Computed values

When a near-interface As dangling bond back-bonded to one Al, one Ga and one In in Al2O3/As-terminated In0.5Ga0.5As(001) (1.0 Å into the In0.5Ga0.5As from interface 2, the lower As-terminated (001) face of In0.5Ga0.5As against Al2O3, total charge -1, reaction: As-H → bare As + H in a nearby bond) is calculated with r2SCAN + transition-state theory with a kT/h prefactor (remark: one path at one site in one model; the bonds that change differ from those named; not checked against measurements), the common logarithm of the forward rate coefficient in s⁻¹, with zero-point correction, at 125 °C is 2.5, the common logarithm of the forward rate coefficient in s⁻¹, with zero-point correction, at 400 °C is 7.0, the log10(k_reverse [s⁻¹]) at 125 °C, incl. ZPE is 3.2 and the log10(k_reverse [s⁻¹]) at 400 °C, incl. ZPE is 7.4.